Simulation summary

DFT-LDA gives the HoGeSi (151) surface in No. 63 a vacuum work function of 3.75 eV.